Calculated properties

Si(100)-(2×1), with one NH2 and one H on each dimer, and every NH2 on the same side of the row, band of the rock of NH2 bonded to Si (4 modes per cell), 1.2 nm² cell by GGA-PBEsol (remark: not checked against measurements; rough, from few k-points) -> in-plane infrared intensity Ix + Iy per cell 400 km/mol